According to RPA@r2SCAN, Mg2ZrCu (space group P4/mmm) has an energy relative to the I4/mmm structure of 82.50 meV/atom.